Computed values

Q: What does HSE06 on r2SCAN geometries give for an O atom (bonded to 3 Ga; 3.68 Å from the defect) at interstitial H (charge -1; as a hydroxyl; nearest metals Ga at 2.4 Å, Ga at 2.4 Å, Ga at 2.5 Å, Ga at 3.0 Å and Ga at 3.2 Å) in amorphous Ga2O3 (remark: such values missed their lab check; a learned potential made the glass; metals trap two of the electrons)?
A: The C_Q (e²qQ/h) of ¹⁷O is 4.90 MHz.

Task: estimate the HSE06 on r2SCAN geometries result for an O atom (bonded to 1 In, 1 Ga and 2 Zn; 3.54 Å from the defect) at an O vacancy holding one H (charge -1; as H on metal; the missing O was bonded to 1 In, 1 Ga and 2 Zn; nearest metals Zn at 1.5 Å, Ga at 1.7 Å, Zn at 2.0 Å, In at 2.6 Å and Ga at 3.5 Å) in a-InGaZnO (In:Ga:Zn = 1:3:6) (remark: such values missed their lab check; a learned potential made the glass; metals trap two of the electrons, and in HSE06 such forms are almost never as stable as charge +1).
Answer: C_Q (e²qQ/h) of ¹⁷O 3.11 MHz

Task: estimate the r2SCAN with semicore states result for an O atom (bonded to 1 Ga and 2 Zn at 1.78 to 1.96 Å) in amorphous gallium zinc oxide with an atomic Ga:Zn ratio of 1:2 (defect-free, quenched sample 5) (remark: such values missed their lab check; a learned potential made the glass; the sign means little, as η is near 1).
Answer: C_Q (e²qQ/h) of ¹⁷O -4.52 MHz

Q: What does LAK on r2SCAN geometries give for an O atom (bonded to 2 Ga and 1 Zn at 1.84 to 2.00 Å) in a-InGaZnO (In:Ga:Zn = 3:2:1) (defect-free, quenched sample 8) (remark: such values missed their lab check; a learned potential made the glass)?
A: The C_Q (e²qQ/h) of ¹⁷O is 5.33 MHz.

Q: What does LAK on r2SCAN geometries give for an O atom (bonded to 4 Zn at 1.89 to 2.03 Å) in amorphous Ga-Zn oxide (Ga:Zn = 1:1) (defect-free, quenched sample 3) (remark: such values missed their lab check; a learned potential made the glass)?
A: The C_Q (e²qQ/h) of ¹⁷O is -1.29 MHz.

Task: estimate the r2SCAN with semicore states result for an O atom (bonded to 3 In and 1 Zn at 2.00 to 2.28 Å) in amorphous indium zinc oxide with an atomic In:Zn ratio of 2:1 (defect-free, quenched sample 6) (remark: such values missed their lab check; a learned potential made the glass).
Answer: C_Q (e²qQ/h) of ¹⁷O 2.31 MHz

Task: estimate the LAK on r2SCAN geometries result for an O atom (bonded to 3 In; 3.61 Å from the defect) at interstitial H (charge -1; as H on metal; nearest metals In at 1.7 Å, In at 2.5 Å, In at 3.1 Å, In at 3.3 Å and In at 3.4 Å) in amorphous In-Zn oxide (In:Zn = 5:1) (remark: such values missed their lab check; a learned potential made the glass; usually not the lowest form at this charge; includes a lasting rearrangement of the glass; the sign means little, as η is near 1).
Answer: C_Q (e²qQ/h) of ¹⁷O 2.67 MHz

Q: What does HSE06 on r2SCAN geometries give for an O atom (bonded to 1 In and 3 Zn; 3.04 Å from the defect) at an O vacancy (charge +2; the missing O was bonded to 2 In and 2 Zn; nearest metals In at 2.4 Å, In at 2.5 Å, Zn at 2.6 Å, Zn at 2.6 Å and Zn at 3.4 Å) in amorphous indium zinc oxide with an atomic In:Zn ratio of 1:5 (remark: such values missed their lab check; a learned potential made the glass)?
A: The C_Q (e²qQ/h) of ¹⁷O is 1.77 MHz.